Calculated properties

According to PBE, monoclinic GeSi₂O₆ (C2, no. 5) ([100] axis strained uniaxially by +2%) has a calculated minimum vertical band gap of 4.689 eV.

At the r2SCAN level, hexagonal MnB₂ (P6/mmm, no. 191) (remark: not the ground state) shows an electronic DOS in a window of about ±0.2 eV centered on the Fermi energy of 0.413 states/eV per atom, a mean Fermi velocity ⟨vF⟩ of 3.454 10⁵ m/s, a spin polarisation of the electronic states near the Fermi level of 48.21 % and a highest spin magnetic moment among all atomic sites of 2.846 μB. Experimentally, it has an ordered moment of 2.6 μB (for Mn, 77 K).

At the LAK level, trigonal Ge₇Si₅ (P3m1, no. 156) shows a cell volume per atom of 22.5 Å3/atom.

According to PET-OMat-S (machine-learned potential), trigonal TiTaAlC (P-3m1, no. 164) ((0001) biaxial strain, ε = -1.5%) has a strain energy Es of 6.917 meV atom⁻¹ and an average in-plane normal stress (+ tensile, − compressive) of -5.264 GPa.

At the PBE level, cinnabar-type CdTe ((0001) biaxial strain, ε = +0.75%) shows an out-of-plane strain normal to (0001) of -0.791 %.

According to r2SCAN, B3 AlSb has a cell parameter a of 6.183 Å, a density of 4.179 g/cm^3, a mean NN distance of 2.677 Å, a shortest Sb–neighbor distance in the first coordination shell of 2.677 Å and a largest Sb–ligand distance in the first coordination shell of 2.677 Å. Experiment gives it a = 6.13 Å (zincblende, 293 K) and a density of 4.26 g/cm³ (cubic, 298 K).

According to r2SCAN, hexagonal HfRhGe (P-62m, no. 189) ((0001) biaxial strain, ε = -3%) has an out-of-plane strain normal to (0001) of 3.217 %.

At the HSEsol level, tetragonal Cs₂NaYCl₆ (P4/mmm, no. 123) (P4/mmm ordered phase, 67% dissimilar pairs) shows a calculated Eg of 5.20 eV.